Computed values

Crystal & Space group & Case & Theory & Remark & Principal ¹⁸³W hyperfine coupling constant (smallest in magnitude) [MHz] & ¹⁸³W hyperfine tensor principal value of intermediate magnitude [MHz] & Tungsten-183 hyperfine interaction tensor eigenvalue of greatest magnitude [MHz] \\
\hline
ZrHfO$_4$ & Pc & substitutional tungsten impurity at the hafnium site next to a missing oxygen atom, polar orthorhombic phase, Hf and Zr in alternate (001) planes, charge 0, spin 1, on the O site with 2 Hf and 2 Zr at a mean 2.19 Å, about C1 symmetry, nucleus: W with 6 O at 2.07 to 2.17 Å, part of the defect and with the most spin & HSE06 hybrid DFT & transition-metal guests' couplings missed their lab check; much of the isotropic part may be the PAW potential's error; the PAW potential made test molecules' isotropic parts too large; the orbital term is left out, and may be large; the isotropic part lacks core polarization; in a test radical the isotropic part was over 25% off the all-electron value & -140 & -156 & -166 \\
monoclinic HfO$_2$ & P2$_1$/c & substitutional silicon impurity at the hafnium site next to a substitutional tungsten impurity at the hafnium site, charge +1, spin 1/2, about C1 symmetry, nucleus: W with 7 O at 1.91 to 2.22 Å, part of the defect and with the most spin & HSE06 hybrid DFT & transition-metal guests' couplings missed their lab check; much of the isotropic part may be the PAW potential's error; the PAW potential made test molecules' isotropic parts too large; the orbital term is left out, and may be large; the isotropic part lacks core polarization; in a test radical the isotropic part was over 25% off the all-electron value & -134 & -144 & -245 \\